Computed values

In for Si in plane 4 (site 1, with 4 Si as neighbours) at a contact of amorphous Ti0.33Si0.67 on Si, sample 2 | HSE06 with spin–orbit coupling | bulk-to-site segregation energy: -0.24 eV | change in electron barrier height (ΔΦB,n): 0.454 eV
silicon contacted by amorphous Ni0.50Si0.50 (sample 4) with B in place of Si at site 1 of plane 3 (4 neighboring Si atoms) | r2SCAN (VASP, relaxed) | bulk-to-site segregation energy: -0.1 eV | change in electron barrier height (ΔΦB,n): 0.423 eV | volume change on adding the dopant: -11.5 Å3